{"compound": "BaCu2", "space_group": "Fd-3m, #227", "method": "PET-OMAD-S (machine-learned potential)", "minimum optical phonon frequency ω_min at the Γ point (imaginary modes negative) [1/cm]": -56.27}
{"compound": "InGa5B2Sb8", "space_group": "R3m", "method": "MACE-MPA-0+D3(BJ) (machine-learned potential)", "minimum optical phonon frequency ω_min at the Γ point (imaginary modes negative) [1/cm]": 20.56}
{"compound": "TiCl4", "space_group": "I-42m", "method": "HSE06+D3", "minimum optical phonon frequency ω_min at the Γ point (imaginary modes negative) [1/cm]": 49.14}
{"compound": "NiSnO2", "space_group": "P6_3/mmc, #194", "method": "PBEsol", "remark": "not the ground state; doubtful", "minimum optical phonon frequency ω_min at the Γ point (imaginary modes negative) [1/cm]": 27.02}